Simulation summary

rhombohedral MgCdHg₃S₅ [#160] / HSE06 hybrid DFT / average volume per atom: 25.2 Å³/atom
rhombohedral Cd₂Hg₂ZnS₅ [#160], -0.75% biaxial strain in the (0001) plane / HSE06 hybrid DFT / average volume per atom: 24.3 Å³/atom